Calculated properties

an isolated slab with 6 metal-atom layers built from bulk P42/nmc Hf₀.₅Zr₀.₅O₂ in the (101) orientation (indexed on a 3.6 × 3.6 × 5.2 Å cell, Hf and Zr in alternate planes, bare, doped with 1 Ta for Hf and 1 N for O per 45 Å² cell, dopants in the outermost cation layer) was studied in r²SCAN+rVV10 (remark: not checked against measurements; the doped film is only metastable), where its mean Ta ECoN equals 5.4, its average Ta bond length equals 2.002 Å, its average net Bader charge per Ta atom equals 2.91 e, its ⟨CN⟩(N–cation) equals 4, its average N bond length equals 2.120 Å and its average net Bader charge per N atom equals -1.67 e.